According to DFT-r2SCAN, CuSiPS (No. 160) has a calculated density of 3.628 g/cm^3, an average nearest-neighbor distance of 2.160 Å, a lattice parameter a of 3.674 Å, a lattice parameter c of 18.16 Å and an average distance from the P site to its 4 nearest neighbors of 2.293 Å.
According to DFT-r2SCAN, CdZn5Se6 (P3m1) has a calculated density of 5.330 g/cm^3, an average nearest-neighbor distance of 2.468 Å, a lattice parameter a of 4.045 Å, a lattice parameter c of 20.07 Å and an average distance from the Cd site to its 4 nearest neighbors of 2.604 Å.
At the DFT-r2SCAN level, Nb2TaB6 (No. 166) shows a calculated density of 8.664 g/cm^3, an average nearest-neighbor distance of 2.002 Å, a lattice parameter a of 5.363 Å, a lattice parameter c of 9.963 Å and an average distance from the Ta site to its 12 nearest neighbors of 2.439 Å.
At the DFT-HSE06 level, AgFr4Br3 (No. 65) shows a calculated density of 4.715 g/cm^3, an average nearest-neighbor distance of 3.761 Å, a lattice parameter a of 10.76 Å, a b-axis length of 15.16 Å, a lattice parameter c of 5.350 Å and an average distance from the Ag site to its 6 nearest neighbors of 3.855 Å.
At the DFT-r2SCAN level, GeSi4C5 (No. 82) shows a calculated density of 3.827 g/cm^3, an average nearest-neighbor distance of 1.893 Å, a lattice parameter a of 6.953 Å, a lattice parameter c of 4.399 Å and an average distance from the Ge site to its 4 nearest neighbors of 1.973 Å.
According to DFT-HSE06, Sn2BaRb2Te4 (No. 12) has a calculated density of 4.761 g/cm^3, an average nearest-neighbor distance of 3.152 Å, a lattice parameter a of 19.40 Å, a b-axis length of 4.539 Å, a lattice parameter c of 9.486 Å and a β (conventional cell) of 118.1 °.
According to DFT-r2SCAN, CuMoCa2N2 (No. 47) has a calculated density of 4.502 g/cm^3, an average nearest-neighbor distance of 2.115 Å, a lattice parameter a of 3.644 Å, a b-axis length of 3.922 Å, a lattice parameter c of 6.907 Å and an average distance from the Mo site to its 2 nearest neighbors of 1.961 Å.
At the DFT-r2SCAN level, CdBaO2 (No. 152) shows a calculated density of 5.967 g/cm^3, an average nearest-neighbor distance of 2.254 Å, a lattice parameter a of 6.150 Å, a lattice parameter c of 7.181 Å and an average distance from the Cd site to its 4 nearest neighbors of 2.184 Å.
At the DFT-HSE06 level, SnMnNa2Cl6 (No. 146) shows a calculated density of 2.771 g/cm^3, an average nearest-neighbor distance of 2.628 Å, a lattice parameter a of 6.934 Å, a lattice parameter c of 18.67 Å and an average distance from the Cl site to its 4 nearest neighbors of 2.778 Å.
According to DFT-r2SCAN, GaAlZn4Ba2Ge2 (No. 38) has a calculated density of 5.918 g/cm^3, an average nearest-neighbor distance of 2.780 Å, a lattice parameter a of 6.332 Å, a b-axis length of 6.361 Å, a lattice parameter c of 10.84 Å and an average distance from the Ge site to its 5 nearest neighbors of 2.654 Å.
According to DFT-r2SCAN, Y2NS (No. 194) has a calculated density of 5.205 g/cm^3, an average nearest-neighbor distance of 2.542 Å, a lattice parameter a of 3.608 Å, a lattice parameter c of 12.67 Å and an average distance from the Y site to its 3 nearest neighbors of 2.456 Å.
According to DFT-r2SCAN, La2ScSnN (P4/mmm) has a calculated density of 6.282 g/cm^3, an average nearest-neighbor distance of 2.611 Å, a lattice parameter a of 5.225 Å, a lattice parameter c of 4.409 Å and an average distance from the Sc site to its 2 nearest neighbors of 2.205 Å.
According to DFT-r2SCAN, BaMg2Zn2 (Cmmm) has a calculated density of 4.051 g/cm^3, an average nearest-neighbor distance of 2.856 Å, a lattice parameter a of 4.079 Å, a b-axis length of 16.84 Å, a lattice parameter c of 3.780 Å and an average distance from the Mg site to its 6 nearest neighbors of 2.881 Å.
According to DFT-HSE06, Rb3Cs3Cl2Br4 (No. 5) has a calculated density of 3.288 g/cm^3, an average nearest-neighbor distance of 3.463 Å, a lattice parameter a of 8.641 Å, a b-axis length of 15.01 Å, a lattice parameter c of 8.637 Å and a β (conventional cell) of 109.5 °.
According to DFT-r2SCAN, AlGaHgSc (No. 47) has a calculated density of 7.736 g/cm^3, an average nearest-neighbor distance of 2.923 Å, a lattice parameter a of 4.133 Å, a b-axis length of 4.135 Å, a lattice parameter c of 4.299 Å and an average distance from the Hg site to its 12 nearest neighbors of 2.962 Å.
At the DFT-HSE06 level, Al2AgLiS4 (No. 82) shows a calculated density of 2.992 g/cm^3, an average nearest-neighbor distance of 2.322 Å, a lattice parameter a of 5.659 Å, a lattice parameter c of 10.29 Å and an average distance from the S site to its 4 nearest neighbors of 2.386 Å.
At the DFT-r2SCAN level, ZnBeSe2 (No. 26) shows a calculated density of 4.859 g/cm^3, an average nearest-neighbor distance of 2.292 Å, a lattice parameter a of 3.803 Å, a b-axis length of 6.639 Å, a lattice parameter c of 6.290 Å and an average distance from the Se site to its 4 nearest neighbors of 2.348 Å.
At the DFT-r2SCAN level, defect chalcopyrite Ga2CdS4 shows a calculated density of 3.952 g/cm^3, an average nearest-neighbor distance of 2.322 Å, a lattice parameter a of 5.595 Å, a lattice parameter c of 10.20 Å and an average distance from the Cd site to its 4 nearest neighbors of 2.547 Å. When Ga2CdS4 (I-4) is measured, the density is 4.03 g/cm³ (defect chalcopyrite) and a = 5.577, c = 10.08 Å (thiogallate).
At the DFT-PBEsol level, NaAsS2 (Pm) shows a calculated density of 3.100 g/cm^3, an average nearest-neighbor distance of 2.386 Å, a lattice parameter a of 4.062 Å, a b-axis length of 3.677 Å, a lattice parameter c of 5.823 Å and a β (conventional cell) of 93.68 °. As measured, NaAsS2 (monoclinic, P21/c) has a density of 2.86 g/cm³ (directly measured density).
According to DFT-r2SCAN, AgMgCl3 (No. 148) (biaxial ε_∥ = +3%, (0001) plane) has a calculated density of 3.478 g/cm^3.
At the DFT-r2SCAN level, Co2CaAs2 (No. 164) shows a calculated density of 5.872 g/cm^3, an average nearest-neighbor distance of 2.406 Å, a lattice parameter a of 3.861 Å, a lattice parameter c of 6.743 Å and an average distance from the Co site to its 4 nearest neighbors of 2.294 Å.
At the DFT-r2SCAN level, LiBC4As4 (No. 215) shows a calculated density of 1.987 g/cm^3, an average nearest-neighbor distance of 1.711 Å, a lattice parameter a of 6.734 Å and an As-site bond distance averaged over the first neighbor shell of 1.650 Å.
According to r2SCAN+D3(BJ), Sb4Te4I3Cl (Cm) has a calculated density of 5.471 g/cm^3, an average nearest-neighbor distance of 3.000 Å, a lattice parameter a of 27.66 Å, a b-axis length of 4.247 Å, a lattice parameter c of 7.333 Å and a β (conventional cell) of 95.01 °.
At the DFT-r2SCAN level, Pb2Pt2Pd (No. 166) shows a calculated density of 14.30 g/cm^3, an average nearest-neighbor distance of 2.760 Å, a lattice parameter a of 4.215 Å, a lattice parameter c of 20.62 Å and an average distance from the Pb site to its 6 nearest neighbors of 2.820 Å.
According to DFT-r2SCAN, In4PAs2Sb (No. 160) has a calculated density of 5.375 g/cm^3, an average nearest-neighbor distance of 2.638 Å, a lattice parameter a of 4.362 Å, a lattice parameter c of 42.84 Å and an average distance from the In site to its 4 nearest neighbors of 2.676 Å.
According to DFT-r2SCAN, Ga6Ca4O13 (No. 217) has a calculated density of 3.596 g/cm^3, an average nearest-neighbor distance of 1.930 Å, a lattice parameter a of 8.990 Å and a mean Ga–neighbor distance (4 nearest neighbors) of 1.838 Å.
At the DFT-PBEsol level, CoFe (No. 38) (remark: doubtful) shows a calculated density of 9.564 g/cm^3, an average nearest-neighbor distance of 2.395 Å, a lattice parameter a of 3.889 Å, a b-axis length of 7.293 Å, a lattice parameter c of 4.216 Å and a mean Co–neighbor distance (12 nearest neighbors) of 2.415 Å. In experiments on CoFe (phase not stated), the density is 8031 kg/m³.
According to DFT-r2SCAN, TaNbC (Cm) has a calculated density of 11.37 g/cm^3, an average nearest-neighbor distance of 2.180 Å, a lattice parameter a of 5.417 Å, a b-axis length of 9.384 Å, a lattice parameter c of 4.928 Å and a β (conventional cell) of 90.00 °.
At the DFT-PBEsol level, PdIrHf2 (No. 139) shows a calculated density of 15.67 g/cm^3, an average nearest-neighbor distance of 2.826 Å, a lattice parameter a of 4.622 Å, a lattice parameter c of 6.504 Å and an average distance from the Ir site to its 8 nearest neighbors of 2.826 Å.
According to DFT-r2SCAN, Zn2Au3Mo (No. 123) has a calculated density of 14.34 g/cm^3, an average nearest-neighbor distance of 2.764 Å, a lattice parameter a of 2.882 Å, a lattice parameter c of 11.40 Å and an average distance from the Au site to its 12 nearest neighbors of 2.819 Å.
According to DFT-r2SCAN, AlGaHgTe3Se (No. 1) has a calculated density of 5.777 g/cm^3, an average nearest-neighbor distance of 2.561 Å, a lattice parameter a of 6.121 Å, a b-axis length of 6.162 Å, a lattice parameter c of 7.184 Å and a mean Te–neighbor distance (3 nearest neighbors) of 2.702 Å.
According to DFT-r2SCAN, Hg8SeTe7 (No. 156) has a calculated density of 7.684 g/cm^3, an average nearest-neighbor distance of 2.815 Å, a lattice parameter a of 4.611 Å, a lattice parameter c of 30.25 Å and an average distance from the Hg site to its 4 nearest neighbors of 2.828 Å.